Computed values

formula; symmetry; functional; magnetic moment per atom [μB/atom]
tetragonal Cs₂Sb₂O₅; P4/nmm, No. 129; DFT (r2SCAN); 0.00
triclinic SbI₃Br₂Cl₆; P1̄, No. 2; optB86b-vdW; 0.00